DFT results

Compound & Space group & Case & Method & Remark & Result \\
\hline
tetragonal perovskite KNbO3 & - & sheared by +5.4% between the [110] and [001] axes & r2SCAN meta-GGA & doubtful & hole mass (harmonic mean over directions) 1.505 m_e \\
LaLu3As4 & Cmmm & - & TM & - & density of states within about 0.2 eV of the Fermi level 0.110 states/eV per atom \\
CsLiGeF6 & P312, no. 149 & - & PBEsol+D3 & - & computed smallest direct gap 5.939 eV \\
AsInS2 & R3m, no. 160 & - & TPSSh & - & volume 23 Å³ per atom \\
CoPtAgAl3 & I4/mmm, no. 139 & - & HSE06 hybrid DFT & - & density of states within about 0.4 eV of the Fermi level 0.178 states/eV per atom; spin polarisation near the Fermi level 11.32 %; largest spin moment on one atom 1.590 μB \\
Hf2SeS & P-3m1 & - & r2SCAN meta-GGA & - & density 10.76 g/cm³; mean distance to the nearest neighbour 2.662 Å; lattice constant a 3.388 Å; lattice constant c 29.05 Å; mean distance from the Hf site to its 6 nearest neighbours 2.669 Å \\
Sc5HfLi4 & P4/mmm, no. 123 & - & vdW-DF-cx & doubtful: it includes the strain energy of another functional's geometry & formation energy 0.2 eV per atom \\
ordered Ta0.875Nb0.125 & Pmmm, no. 47 & - & MACE-MPA-0 (machine-learned potential) & - & bulk modulus 196 GPa \\